Computed values

PET-MAD-S 1.6+D3(BJ) (machine-learned potential) gives rhombohedral ordered In<sub>0.5</sub>Ga<sub>0.5</sub>S [R3m] a volume of 23.7 Å³/atom.
DFT-PBEsol predicts that tetragonal Ag1 Ga1 Sn1 [I4mm] has a lattice constant a of 3.133 Å, a lattice constant c of 12.21 Å, a density of 8.216 g/cm³, a mean distance to the nearest neighbour of 2.885 Å, a shortest distance from Ga to its first shell of neighbours of 2.793 Å and a longest distance from Ga to its first shell of neighbours of 3.176 Å.
DFT-PBEsol gives InAlN2 [P3m1] a bulk modulus of 162 GPa.
DFT-PBEsol gives monoclinic Al1 Ga1 O3 [Cm] a volume of 10.0 Å³/atom.